Computed values

ωB97M-V//r2SCAN+rVV10 predicts that the reaction O-Ni(EtCp)* + H2O → O-Ni(OH)* + EtCpH (co-reactant's ligand exchange; following O-H* + Ni(EtCp)2 → O-Ni(EtCp)* + EtCpH; the grafted Ni is bonded to one O and one OH of the surface) on silanol-terminated SiO$_{2}$(101) in the α-cristobalite structure, α$_{OH}$ = 4.9 OH/nm² (single silanols only) (1.63 nm² supercell) (remark: r2SCAN+rVV10 missed its lab check on barriers; a lower path may exist) has a barrier height referenced to the adsorbed state of 1.36 eV, a transition-state energy relative to the separated reactants of 0.59 eV, an energy barrier of the reverse surface reaction, from adsorbed products of 0.53 eV and an overall kinetic barrier for reaction and desorption (largest cumulative climb between any state and a later one) of 1.64 eV.